DFT results

r2SCAN+rVV10 run on AlN (10-10) surface, bare before adsorption, with 4.3 × 10¹⁴ H atoms/cm² adsorbed, reaction H(g) → H(surface), lateral cell area of 0.93 nm² (remark: not checked against measurements) finished: mean energy of reaction for building up this coverage from zero = -3.28 eV
RPBE//r2SCAN+rVV10 run on Si(111) with a full top-site H termination (one H per top Si atom) after adsorbing 5.2 HCl per nm², reaction HCl(g) → HCl(surface, split or whole), lateral cell area of 1.15 nm² (remark: r2SCAN+rVV10 missed its lab check on metals; a rebuilt layer, which a real surface needn't reach) finished: mean energy of reaction for building up this coverage from zero = -0.38 eV, ΔEr averaged over the coverage interval starting at 3.5 nm⁻² and ending at this coverage = -0.52 eV
r2SCAN+rVV10 run on initially bare Al(100), after adsorbing 0.8 Cl per nm², reaction Cl(g) → Cl(surface), 1.27 nm² cell (remark: this method missed its lab check) finished: mean energy of reaction for building up this coverage from zero = -3.52 eV
HSE06//r2SCAN+rVV10 run on HfO2(-111) in the monoclinic phase, hydroxylated, with 2.3 atop and 2.3 bridge-site OH per nm² and 0.8 OH per nm² exchanged for Cl, reaction OH(surface) + HCl(g) → Cl(surface) + H2O(g), lateral cell area of 1.31 nm² (remark: not checked against measurements) finished: mean energy of reaction for building up this coverage from zero = -0.41 eV
rev-vdW-DF2//r2SCAN+rVV10 run on rearranged form of amorphous Si3N4 with F and NH, after replacing 5.2 N per nm² by 3 F each, reaction N(surface) + 3/2 F2(g) → 3 F(surface) + 1/2 N2(g), lateral cell area of 1.16 nm² (remark: not checked against measurements; a rebuilt layer, which a real surface needn't reach; its edge-sharing tetrahedra may be unusually reactive; one patch of a glass that a learned potential made) finished: mean energy of reaction for building up this coverage from zero = -10.37 eV
rev-vdW-DF2//r2SCAN+rVV10 run on InP (110) surface, bare before adsorption, with 2.7 × 10¹⁴ Cl atoms/cm² adsorbed, reaction 1/2 Cl2(g) → Cl(surface), lateral cell area of 1.47 nm² (remark: r2SCAN+rVV10 missed its lab check on metals; a rebuilt layer, which a real surface needn't reach) finished: mean energy of reaction for building up this coverage from zero = -1.72 eV, ΔEr averaged over the coverage interval starting at 1.4 nm⁻² and ending at this coverage = -1.89 eV
rev-vdW-DF2//r2SCAN+rVV10 run on clean Ni(100) surface after uptake of 8.3 S atoms/nm², reaction H2S(g) → S(surface) + H2(g), lateral cell area of 0.96 nm² (remark: r2SCAN+rVV10 missed its lab check; its electronic state is in doubt) finished: mean energy of reaction for building up this coverage from zero = -2.37 eV
RPBE//r2SCAN+rVV10 run on hydroxylated rutile SnO2(110), with 4.7 terminal OH and 4.7 bridging OH per nm², after replacing 2.3 OH per nm² by F, reaction OH(surface) + HF(g) → F(surface) + H2O(g), lateral cell area of 1.29 nm² (remark: not checked against measurements; sensitive to the slab's thickness) finished: mean energy of reaction for building up this coverage from zero = -0.31 eV, ΔEr averaged over the coverage interval starting at 0.8 nm⁻² and ending at this coverage = -0.32 eV
HSE06//r2SCAN+rVV10 run on previously bare (111) facet of bixbyite-phase In2O3 on which O atoms at an areal density of 6.8 nm⁻² have each been replaced with 2 F, reaction O(surface) + 2 HF(g) → 2 F(surface) + H2O(g), lateral cell area of 1.78 nm² (remark: not checked against measurements; a rebuilt layer, which a real surface needn't reach) finished: mean energy of reaction for building up this coverage from zero = -1.37 eV, ΔEr averaged over the coverage interval starting at 5.1 nm⁻² and ending at this coverage = -1.22 eV
rev-vdW-DF2//r2SCAN+rVV10 run on rearranged form of fluorinated monoclinic ZrO2(-111), with F, after replacing 3.0 O per nm² by 2 F each, reaction O(surface) + F2(g) → 2 F(surface) + 1/2 O2(g), 1.33 nm² cell (remark: not checked against measurements; a rebuilt layer, which a real surface needn't reach) finished: mean energy of reaction for building up this coverage from zero = -4.13 eV
rev-vdW-DF2//r2SCAN+rVV10 run on clean Cu(100) surface after uptake of 3.9 O atoms/nm², reaction 1/2 O2(g) → O(surface), lateral cell area of 1.01 nm² (remark: r2SCAN+rVV10 missed its lab check) finished: mean energy of reaction for building up this coverage from zero = -2.05 eV, ΔEr averaged over the coverage interval starting at 1.0 nm⁻² and ending at this coverage = -2.07 eV
(RPA+rSE)@PBEsol//r2SCAN+rVV10 run on initially bare rutile TiO2(110), after replacing 5.2 O per nm² by 2 Br each, reaction O(surface) + 2 HBr(g) → 2 Br(surface) + H2O(g), 1.15 nm² cell (remark: not checked against measurements; a rebuilt layer, which a real surface needn't reach; rSE may overbind here; sensitive to the slab's thickness) finished: mean energy of reaction for building up this coverage from zero = -0.55 eV
r2SCAN+rVV10 run on TiN (100) surface, bare before adsorption, with 5.6 × 10¹⁴ F atoms/cm² adsorbed, reaction F(g) → F(surface), lateral cell area of 0.71 nm² (remark: not checked against measurements) finished: mean energy of reaction for building up this coverage from zero = -5.40 eV
HSE06//r2SCAN+rVV10 run on restructured clean β-Ga2O3(010) after O-to-F exchange of 2.9 O nm⁻² at 2 F per O removed, reaction O(surface) + F2(g) → 2 F(surface) + 1/2 O2(g), lateral cell area of 1.37 nm² (remark: not checked against measurements; a rebuilt layer, which a real surface needn't reach) finished: mean energy of reaction for building up this coverage from zero = -5.15 eV
HSE06//r2SCAN+rVV10 run on initially bare MgO(100), after replacing 11.4 O per nm² by 2 F each, reaction O(surface) + F2(g) → 2 F(surface) + 1/2 O2(g), lateral cell area of 1.41 nm² (remark: not checked against measurements; a rebuilt layer, which a real surface needn't reach; the slab may be too thin) finished: mean energy of reaction for building up this coverage from zero = -5.25 eV
rev-vdW-DF2//r2SCAN+rVV10 run on α-SiO2(0001) (quartz, bare siloxane termination + 0.7 adsorbed HCl per nm²), reaction HCl(g) → HCl(surface, split or whole), lateral cell area of 1.44 nm² (remark: not checked against measurements; a rebuilt layer, which a real surface needn't reach) finished: mean energy of reaction for building up this coverage from zero = -0.84 eV